Compound  System  Functional  Remark  Reaction threshold energy from thermochemistry at 0 K [eV]
gas-phase dissociative electron attachment e⁻ + SnMe(NH2)3 → Sn(NH2)3 + CH3⁻  -  ωB97M-V//ωB97X-D3(BJ)  not checked against measurements  2.76
gas-phase dissociative ionization e⁻ + MoCl5(SMe2) → MoCl5 + Me2S⁺ + 2 e⁻  -  ωB97M-V//ωB97X-D3(BJ)  not checked against measurements  9.40
gas-phase dissociative electron attachment e⁻ + RuCpMe → RuCp + CH3⁻  -  CCSD(T)//ωB97X-D3(BJ)  not checked against measurements; some of this molecule's thresholds have a large triples correction  3.01
the gas-phase dissociative ionization e⁻ + InMe(CF3) → InMe + CF3⁺ + 2 e⁻  -  CCSD(T)//ωB97X-D3(BJ)  not checked against measurements  10.18
gas-phase EI fragmentation WO$_2$F + e⁻ → [WO$_2$]⁺ + F + 2e⁻  -  r2SCAN-D4//ωB97X-D3(BJ)  not checked against measurements  15.06
gas-phase electron-impact dissociative ionization Ni(PH$_3$) + e⁻ → Ni⁺ + PH$_3$ + 2e⁻  -  PBE0-D3(BJ)//ωB97X-D3(BJ)  not checked against measurements  8.54
dissociative (e,2e) reaction of gas-phase TiH$_2$Cl leading to neutral TiH$_2$ and the Cl⁺ ion  -  CCSD(T)//ωB97X-D3(BJ)  not checked against measurements  17.74
e + LaS → La+ + S- + e (ion-pair production, gas phase)  -  r2SCAN-D4//ωB97X-D3(BJ)  not checked against measurements; an atom's spin-orbit lowering may be too small  9.11
dissociative (e,2e) reaction of gas-phase Ga(SiCl$_3$)Cl$_2$ leading to neutral Ga(SiCl$_3$)Cl and the Cl⁺ ion  -  ωB97M-V//ωB97X-D3(BJ)  not checked against measurements  17.17
the gas-phase dissociative electron attachment e⁻ + WO2Cl2 → WOCl2⁻ + O  -  B2GP-PLYP-D3(BJ)//ωB97X-D3(BJ)  not checked against measurements  5.34
e + IrF(CO)$_2$ → CO + IrF(CO)+ + 2e (dissociative ionization, gas phase)  -  ωB97M-V//ωB97X-D3(BJ)  not checked against measurements; unsure, as CCSD(T) disagrees; includes a large, rough spin-orbit shift  11.87
gas-phase dissociative electron attachment e⁻ + Zn(NHtBu)2 → Zn(NHtBu) + NHtBu⁻  -  B2GP-PLYP-D3(BJ)//ωB97X-D3(BJ)  not checked against measurements  2.70
the gas-phase dissociative electron attachment e⁻ + toluene → C7H7⁻ (SMILES Cc1[c]cccc1) + H  -  ωB97M-V//ωB97X-D3(BJ)  not checked against measurements  3.68
gas-phase ion-pair formation e⁻ + SiMe3(dmae) → SiMe3⁻ + dmae⁺ (rearranged) + e⁻  dmae: 2-dimethylaminoethoxo  ωB97M-V//ωB97X-D3(BJ)  not checked against measurements  9.02
the gas-phase dissociative electron attachment e⁻ + IrO(OH) → IrO⁻ + OH  -  CCSD(T)//ωB97X-D3(BJ)  not checked against measurements; some of this molecule's thresholds have a large triples correction  2.59
electron attachment to an isolated HfCl(OH) molecule with dissociation into neutral HfCl and the OH⁻ anion  -  r2SCAN-D4//ωB97X-D3(BJ)  not checked against measurements; the spin-orbit correction may lower a closed shell slightly too much  4.17